DFT results

[PBEsol ΔSCF on r2SCAN+rVV10 geometries] amorphous SiO2 with 4.1 OH per nm², surface O atom (bonded to Si; accepting an H bond from N, accepting an H bond from O; 0.4 Å below the adsorbate-free surface's top heavy atom) beside reacted HNMe2 (turned into C2H8N (with H from the slab, with no bond to the surface)), coverage 0.69 per nm² (remark: its lab check passed, but had no case like this; one small patch, and a learned potential made the glass; the surface is metastable, as it has a lower form; other products may be lower): O 1s XPS binding energy referred to the vacuum level of the surface before adsorption and calibrated to a single measured peak = 536.23 eV, binding energy offset of the oxygen 1s photoemission peak from the substrate's own peak = -1.93 eV